| compound | case | theory | remark | result |
|---|---|---|---|---|
| a 6-atom Ni cluster on β-Si3N4(10-10) with 4.5 NH2 and 4.5 NH per nm² | lowest form found, unreacted with the surface | r2SCAN+rVV10 | this method missed its lab check; an atom lies within the surface | formation energy per atom relative to the bulk metal 1.80 eV; average binding energy per atom of the supported cluster, free-atom reference (positive = bound) 3.04 eV; fragmentation energy, N → 3 + 3 atoms, both fragments adsorbed 2.12 eV |
| cluster of 2 Pd atoms on Al(111) | minimum-energy configuration found, non-reacted with the surface | r2SCAN+rVV10 | this method missed its lab check; this method wrongly makes the bulk metal magnetic | formation energy per atom relative to the bulk metal -0.24 eV |
| a 3-atom W cluster on bare monoclinic WO3(001) | lowest form found, unreacted with the surface | rev-vdW-DF2 | the same calculation in r2SCAN+rVV10 missed its lab check; may include a change of the surface itself; an atom lies within the surface; rests on an intact structure that is metastable against reacting with the surface; a cluster reacted with the surface in this method; the flat form may be barely stable, or a saddle; the flat form isn't level | formation energy per atom relative to the bulk metal 2.22 eV; average binding energy per atom of the supported cluster, free-atom reference (positive = bound) 6.51 eV |
| a 2-atom Nb cluster on a free monolayer of MoS2, with one top S in 16 missing | lowest form found, unreacted with the surface | DFT-PBEsol | the same calculation in r2SCAN+rVV10 missed its lab check; rests on an intact structure that is metastable against reacting with the surface; the flat form isn't level | formation energy per atom relative to the bulk metal 1.74 eV |
| a 4-atom Re cluster on monolayer MoTe2 | lowest form found, unreacted with the surface | r2SCAN+rVV10 | this method missed its lab check; rests on an intact structure that is metastable against reacting with the surface | formation energy per atom relative to the bulk metal 3.90 eV; average binding energy per atom of the supported cluster, free-atom reference (positive = bound) 4.06 eV; fragmentation energy, N → 2 + 2 atoms, both fragments adsorbed 4.85 eV |
| 3-atom Au nanocluster on a single-layer 1T-SnS2 nanosheet | minimum-energy configuration found, non-reacted with the surface | rev-vdW-DF2 | the same calculation in r2SCAN+rVV10 missed its lab check; a much lower form may have been missed; the flat form may be barely stable, or a saddle | formation energy per atom relative to the bulk metal 1.14 eV; average binding energy per atom of the supported cluster, free-atom reference (positive = bound) 2.23 eV |
| 4-atom silver cluster adsorbed on the α-cristobalite SiO2(101) surface bearing 2.4 trimethylsiloxy and 2.4 OH groups per nm² | minimum-energy configuration found, non-reacted with the surface | rev-vdW-DF2 | the same calculation in r2SCAN+rVV10 missed its lab check; may include a change of the surface itself; an atom lies within the surface; a cluster changed between flat and heaped in this method; the flat form isn't level | formation energy per atom relative to the bulk metal 1.35 eV; average binding energy per atom of the supported cluster, free-atom reference (positive = bound) 1.41 eV; fragmentation energy, N → 2 + 2 atoms, both fragments adsorbed 0.80 eV |
| niobium cluster (n = 6) on a bare GaN(10-10) substrate | minimum-energy configuration found, non-reacted with the surface | DFT-PBEsol | the same calculation in r2SCAN+rVV10 missed its lab check; a larger cell may hold a lower, longer shape; rests on an intact structure that is metastable against reacting with the surface; the flat form isn't level | formation energy per atom relative to the bulk metal 1.54 eV; fragmentation energy, N → 4 + 2 atoms, both fragments adsorbed 1.83 eV; fragmentation energy, N → 3 + 3 atoms, both fragments adsorbed 1.70 eV |